Calculated properties

| compound | symmetry | case | functional | remark | formation energy [eV per atom] |
|---|---|---|---|---|---|
| NaSb3O4Br2 | Amm2, #38 | - | PBEsol+D3(BJ) | - | -1.46 |
| Hf2Sn3S2Se8 | P3m1, #156 | - | r2SCAN+D3(BJ) | - | -0.93 |
| Sc2BiS | R-3m, #166 | - | DFT-LDA | - | -1.40 |
| Zr2AgNiCu2In2 | P-4m2, #115 | - | PET-OMat-S (machine-learned potential) | - | -0.26 |
| V5Ru4Ir | P4/mmm, #123 | - | GGA-PBEsol | - | -0.23 |
| Al2TaC2 | C2/m, #12 | C2/m ordered phase | GGA-PBEsol | - | 0.03 |
| B2 CoFe | Pm-3m | - | DFT-LDA | doubtful: it includes the strain energy of another functional's geometry | 0.06 |
| LiGa3 | Cmmm | - | r2SCAN-L | doubtful: it includes the strain energy of another functional's geometry | -0.10 |
| VNi5 | C2/m | - | GGA-PBEsol | - | -0.18 |
| TiPt2Al | P4/mmm, #123 | - | r²SCAN | - | -1.03 |
| Cd3Mg3SSe5 | P3m1, #156 | - | PET-OMat-S+D3(BJ) (machine-learned potential) | - | -0.92 |
| TaCo | P4/nmm, #129 | - | r²SCAN | - | -0.09 |
| Nb7W6O30 | P3 | - | r2SCAN+rVV10 | - | -2.45 |
| Nb2SbO7F | Cmmm, #65 | - | r²SCAN | - | -2.59 |
| W3Si5C8 | P3m1, #156 | - | HSE | doubtful: it includes the strain energy of another functional's geometry | 0.23 |
| Cr3W2 | C2/m, #12 | - | HSE | - | 0.71 |
| Zr2InN | R3m, #160 | - | r²SCAN | - | -1.23 |
| VWTi2C4 | R-3m | - | r²SCAN | - | -0.69 |
| Mg2In3 | R-3m, #166 | - | GAM | doubtful: it includes the strain energy of another functional's geometry | 0.04 |
| Ti2WAl2 | P4/mbm, #127 | - | GGA-PBEsol | - | -0.15 |
| Pt3Rh3Al2 | Pmmm | - | rev-vdW-DF2 | doubtful: it includes the strain energy of another functional's geometry | -0.58 |
| Zn6S5Se | R3m, #160 | - | PET-OMAD-S (machine-learned potential) | - | -0.80 |
| CdInAlSe4 | I-4 | - | r²SCAN | - | -0.86 |
| Sr3MoO6 | C2/m, #12 | - | GGA-PBEsol | - | -2.72 |